{"formula": "tetragonal GeO2", "case": "Se replacing O", "xc": "r2SCAN", "remark": "this charge state isn't settled", "minimum Se–O interatomic distance in charge state +4 [Å]": 1.77, "displacement of Se from the lattice site in charge state +4 [Å]": 1.23, "minimum Se–Ge interatomic distance in charge state +1 [Å]": 2.19, "displacement of Se from the lattice site in charge state +1 [Å]": 0.33, "minimum Se–Ge interatomic distance in charge state 0 [Å]": 2.16, "displacement of Se from the lattice site in charge state 0 [Å]": 0.48}